First-principles data

We ran PBE0+SOC on BeCd2Zn5Te8 (space group R3m) and found that its computed largest energy gap near the Fermi level is 2.228 eV and its computed energy gap between occupied and unoccupied states is 2.228 eV.
We ran DFT (r2SCAN) on the (11-20) facet of TiMo2RuN4 (space group P-3m1) (4.3 Å film) and found that its surface energy per unit area is 2.31 J m-2.
We ran DFT (r2SCAN) on the (110) surface of Zr2TiNbN4 (space group P4mm) (4.4 Å film) and found that its mean nearest-neighbour (NN) spacing is 2.130 Å, its vertical distance between the film's topmost and bottommost nuclei is 2.554 Å and its separation of the closest pair of atoms is 2.060 Å.
When Ta substituting for Hf (TaHf) (site 1 of 3) in Hf3SnO8 (space group P2) (1 in 6) is calculated with DFT (r2SCAN), the computed largest energy gap near the Fermi level is 3.721 eV and the computed energy gap between occupied and unoccupied states is 0.000 eV.
We ran DFT (r2SCAN) on ScPt12Sn3 (space group P4/mmm) and found that its near-Fermi-level density of states (DOS, window half-width ≈ 0.4 eV) is 0.418 states/eV per atom.
We ran DFT (r2SCAN) on Ga4AlBN4Bi2 (space group Cm) and found that its calculated density is 6.583 g/cc, its mean nearest-neighbour (NN) spacing is 1.938 Å, its unit-cell edge length a is 6.463 Å, its lattice constant b is 10.38 Å, its c lattice constant is 6.696 Å and its ∠(a, c) of the conventional cell is 117.4 degrees.
When the (010) surface of CuHg2InSe4 (space group Cm) (6.3 Å film) is calculated with DFT (PBEsol), the CBM depth below vacuum is 4.38 eV.
When a neutral Se vacancy (site 1 of 4) in Mg2PbSnSe4 (space group Pmm2) (32-atom cell, from the pure elements) is calculated with r²SCAN+SOC (remark: doubtful: it includes the strain energy of another functional's geometry), the E_f is 2.87 eV.